With B3PW91, we obtain for Mg5TeSe4 (Immm) a calculated minimum direct energy gap of 2.115 eV. Calculations on SrMg3SnN4 (Cm, no. 8) with LAK (remark: doubtful) yield a hole eff. mass (directional harmonic avg.) of 1.267 m0. With BLYP, we obtain for BaAlCuS3 (Cmcm, no. 63) (remark: doubtful) a hole eff. mass (directional harmonic avg.) of 0.909 m0. With GGA-PBEsol, we obtain for a 2D form of W2MoS6 an E_vac − E_VBM of 5.8 eV. With AM05, we obtain for Li4CuBr5 (R3m, no. 160) (under uniaxial strain of +2% in the [11-20] direction, other dimensions fixed) a calculated E_gap of 2.0 eV. With HISS, we obtain for cubic perovskite potassium manganese chloride ((111) in-plane biaxial strain of -1%) a maximum local spin moment of 4.603 μB, an E(ε) − E(0) of 0.990 meV per atom and an average in-plane stress (tensile positive) of -0.623 GPa. As measured, unstrained KMnCl3 (β, Pnma) has an ordered moment of 3.78 μB (for Mn, spiral magnetic structure). With MS-B86bl, we obtain for Nb2Cr3 (I4/mmm) an electronic DOS in a window of about ±0.2 eV centered on the Fermi energy of 0.683 states/eV per atom. With DD-PBE0, we obtain for C5H7N11O6 (P-1, no. 2) (under 2 GPa) a calculated minimum direct energy gap of 4.406 eV.